DFT results

Q: What does GGA-PBEsol give for Hf4RhCd (P4/mmm) (lattice fixed to that of Hf4RhIn)?
A: The room-temperature resistivity is 35.9 μΩ cm.

Q: What does GGA-PBEsol give for Y3AlN (Pm-3m)?
A: The volume is 21.1 A^3/atom.

Task: estimate the vdW-DF2 result for SrCdOTe (P63mc) (remark: without LO-TO splitting).
Answer: highest optical phonon frequency at Γ 452 cm^-1

Q: What does HISS give for RbCrS2 (R3m)?
A: The maximum local spin moment is 3.069 Bohr magnetons.

Task: estimate the r²SCAN result for Zn3TeS2 (I212121) (remark: without LO-TO splitting).
Answer: highest optical phonon frequency at Γ 323 cm^-1

Task: estimate the PET-OMat-S (machine-learned potential) result for WRuRhPt (Pmmm).
Answer: B0 286 GPa

Task: estimate the r²SCAN result for Sn5GeSi3C (Cm) (0.5 GPa).
Answer: largest C–ligand distance in the first coordination shell 2.363 angstrom and relative volume variation -0.735 %

Task: estimate the r2SCAN+rVV10 result for NbPt2Ni (C2/m).
Answer: volume 14.5 A^3/atom